Computed values

r²SCAN gives an In atom (bonded to 6 O; 3.79 Å from the defect) at an O vacancy with one H 2.9 Å away (charge -1; as H on metal; the missing O was bonded to 2 In, 1 Ga and 1 Zn; the metals nearest to the vacant site are In at 1.4 Å, Ga at 1.7 Å, In at 2.5 Å, Zn at 2.5 Å and In at 3.6 Å) in a-InGaZnO (In:Ga:Zn = 3:1:1) (remark: not checked against measurements; a learned potential made the glass; metals trap two of the electrons, and in HSE06 such forms are almost never as stable as charge +1; without the cell's charged background, about 0.2 eV higher per unit of positive charge; with the core hole its sign may differ) an initial-state In 1s binding-energy shift (relative to its element's mean in the defect-free film) of 0.45 eV and an initial-state In 1s binding-energy shift (relative to the same atom without the defect) of 0.07 eV. r²SCAN gives an In atom (bonded to 5 O and 1 H; to 6 O without the defect; 2.07 Å from the defect) at an O vacancy holding one H (charge +1; as H on metal; the missing O was bonded to 4 In; nearest metals In at 2.0 Å, In at 2.2 Å, In at 2.4 Å, In at 2.6 Å and In at 3.3 Å) in a-InGaO (In:Ga = 3:1) (remark: not checked against measurements; a learned potential made the glass; without the cell's charged background, about 0.2 eV higher per unit of positive charge; with the core hole its sign may differ) an initial-state In 1s binding-energy shift (relative to its element's mean in the defect-free film) of 0.76 eV and an initial-state In 1s binding-energy shift (relative to the same atom without the defect) of 0.30 eV. r²SCAN predicts that an In atom (bonded to 6 O; 2.97 Å from the defect) at interstitial H (charge +1; as a hydroxyl; nearest metals In at 2.4 Å, Zn at 2.5 Å, In at 2.6 Å, In at 2.7 Å and In at 3.0 Å) in a-InGaZnO (In:Ga:Zn = 5:1:6) (remark: not checked against measurements; a learned potential made the glass; without the cell's charged background, about 0.2 eV higher per unit of positive charge; with the core hole its sign may differ) has an initial-state In 1s binding-energy shift (relative to its element's mean in the defect-free film) of -0.18 eV and an initial-state In 1s binding-energy shift (relative to the same atom without the defect) of 0.01 eV. r²SCAN predicts that an In atom (bonded to 5 O; 3.82 Å from the defect) at interstitial H (charge +1; as a hydroxyl; nearest metals Zn at 2.4 Å, In at 2.5 Å, Zn at 2.5 Å, In at 2.9 Å and Zn at 3.1 Å) in a-InZnO (In:Zn = 2:1) (remark: not checked against measurements; a learned potential made the glass; without the cell's charged background, about 0.2 eV higher per unit of positive charge; with the core hole its sign may differ) has an initial-state In 1s binding-energy shift (relative to its element's mean in the defect-free film) of -0.01 eV and an initial-state In 1s binding-energy shift (relative to the same atom without the defect) of 0.03 eV.